Calculated properties

LiReN<sub>2</sub> in R-3m, rhombohedral by r²SCAN+rVV10 => volume 9.1 Å^3/atom